Calculated properties

Calculations on CrCl2 (chromium(II) chloride) (space group P-4m2) with r²SCAN+rVV10 yield a density ρ of 2.82 g/cm3, a formation energy with respect to competing phases of 185 meV per atom, a cohesive energy of 3.39 eV per atom and a D(E_F) of 0.01 per eV per atom. In the lab, CrCl2 (Pnnm) shows a density of 2.93 g/cm³ and a cohesive energy of 3.58 eV per atom (heats of formation). Calculations on HgFe12O13Cl12 (space group P21/m) with r²SCAN+U+rVV10 yield a density ρ of 3.51 g/cm3 and a formation energy with respect to competing phases of 36 meV per atom. With r²SCAN+rVV10, we obtain for KNaN6 (space group C2/m) a density ρ of 1.91 g/cm3, a formation energy with respect to competing phases of 35 meV per atom and a cohesive energy of 4.03 eV per atom. With DFT (r2SCAN), we obtain for Au2Er (space group I4/mmm) a density ρ of 15.37 g/cm3, a formation energy with respect to competing phases of -78 meV per atom and a D(E_F) of 0.32 per eV per atom. With DFT (r2SCAN), we obtain for CaBeO2 (space group P3121) a density ρ of 3.21 g/cm3, a formation energy with respect to competing phases of 33 meV per atom and a cohesive energy of 5.96 eV per atom. With DFT (PBE), we obtain for BaYAu2Ge2 (space group P-6m2) a density ρ of 8.59 g/cm3, a formation energy with respect to competing phases of 10 meV per atom, a cohesive energy of 4.03 eV per atom and a D(E_F) of 0.59 per eV per atom. Calculations on Rb2NiF4 (space group I4/mmm) with DFT (r2SCAN) yield a density ρ of 4.44 g/cm3, a formation energy with respect to competing phases of -13 meV per atom and a cohesive energy of 4.09 eV per atom. Calculations on BiOF (bismuth oxyfluoride) (space group P-43m) with DFT (PBEsol) yield a density ρ of 8.98 g/cm3. In the lab, BiOF (E0_1 type, P4/nmm) shows a density of 9.1 g/cm³. Calculations on SnNi3Si (space group P-6m2) with DFT (r2SCAN) yield a density ρ of 8.06 g/cm3, a cohesive energy of 4.74 eV per atom and a D(E_F) of 0.468 per eV per atom. With DFT (r2SCAN), we obtain for PbSiF6 (lead fluorosilicate) (space group R-3) a density ρ of 6.06 g/cm3 and a cohesive energy of 4.75 eV per atom. Calculations on ThOI2 (space group Cmcm) with r²SCAN+rVV10 yield a density ρ of 6.21 g/cm3 and a cohesive energy of 5.50 eV per atom. Calculations on hexagonal La2O3 (space group P-3m1) with DFT (r2SCAN) yield a density ρ of 6.58 g/cm3, a formation energy with respect to competing phases of -448 meV per atom and a cohesive energy of 6.96 eV per atom. Measurements on La2O3 (P-3m1) find a density of 6.57 g/cm³ (hexagonal, theoretical density) and a cohesive energy of 7.04 eV per atom. Calculations on Ru4ScLa (space group P-3m1) with DFT (PBE) yield a density ρ of 9.18 g/cm3, a formation energy with respect to competing phases of 28 meV per atom, a cohesive energy of 6.12 eV per atom and a D(E_F) of 1.06 per eV per atom. With DFT (r2SCAN), we obtain for InLi3Rb2S4 (space group P4_2/nnm) a density ρ of 3.07 g/cm3, a formation energy with respect to competing phases of -23 meV per atom and a cohesive energy of 3.43 eV per atom. With DFT (PBE), we obtain for Os3Tc9Th4La2 (space group R-3m) a density ρ of 12.59 g/cm3, a formation energy with respect to competing phases of 38 meV per atom, a cohesive energy of 6.82 eV per atom and a D(E_F) of 1.10 per eV per atom. Calculations on NpLi3O5 (space group Cmcm) with r²SCAN+rVV10 yield a density ρ of 5.11 g/cm3 and a cohesive energy of 5.12 eV per atom. Calculations on MgOsSi (space group Pnma) with DFT (PBEsol) yield a density ρ of 9.13 g/cm3 and a D(E_F) of 0.64 per eV per atom. Calculations on Ca2MgSi2O7 (dicalcium magnesium disilicate) (space group P-42_1m) with DFT (r2SCAN) yield a density ρ of 2.97 g/cm3, a formation energy with respect to competing phases of 21 meV per atom and a cohesive energy of 6.15 eV per atom. In experiments on it, the density is 2.9375 g/cm³ (melilite, 298 K, X-ray density). With DFT (r2SCAN), we obtain for post-perovskite sodium zinc fluoride (space group Cmcm) a density ρ of 4.28 g/cm3, a formation energy with respect to competing phases of 13 meV per atom and a cohesive energy of 3.79 eV per atom. With r²SCAN+rVV10, we obtain for Na2Ca2Eu (space group P-3m1) a density ρ of 2.25 g/cm3, a formation energy with respect to competing phases of 33 meV per atom, a cohesive energy of 1.79 eV per atom and a D(E_F) of 0.91 per eV per atom. With DFT (r2SCAN), we obtain for GaAcGe (space group P6_3/mmc) a density ρ of 8.04 g/cm3, a cohesive energy of 4.17 eV per atom and a D(E_F) of 0.335 per eV per atom. Calculations on PtV7 (space group I4/mmm) with DFT (PBE) yield a density ρ of 8.45 g/cm3, a formation energy with respect to competing phases of 4 meV per atom, a cohesive energy of 5.64 eV per atom and a D(E_F) of 0.69 per eV per atom. Calculations on MgPd2Ga2Sn (space group R3m) with DFT (r2SCAN) yield a density ρ of 7.15 g/cm3, a cohesive energy of 3.59 eV per atom and a D(E_F) of 0.371 per eV per atom. With DFT (r2SCAN), we obtain for BaAcAl6 (space group Pmm2) a density ρ of 4.33 g/cm3, a formation energy with respect to competing phases of 8 meV per atom, a cohesive energy of 3.73 eV per atom and a D(E_F) of 0.39 per eV per atom.